Computed values

Crystal	Symmetry	Theory	Volume [Å³/atom]
rhombohedral Fe4CoSn2	R-3m	DFT (PBEsol)	13.4